A C-for-Al substitution ($\mathrm{C_{Al}}$) in ordered Ga$_{0.125}$Al$_{0.875}$N (Cm) (an ordered alloy, on the 4b site with 4 N neighbours at a mean 1.89 Å) was studied in DFT-HSE06, where its d$_{min}$(C–N), q = -3 equals 1.29 Å and its C displacement from the ideal lattice site, charge state -3 equals 1.80 Å.

Within DFT-r2SCAN, Ar at the Σ9 (114)[1-10] symmetric tilt grain boundary in bcc Mo (substituting for Mo 1.5 Å from the boundary plane, one solute atom per 0.84 nm²) (remark: this method missed its lab check) is found to have a solute segregation energy, referenced to a substitutional site in bulk Mo (negative values favour segregation) of -1.50 eV.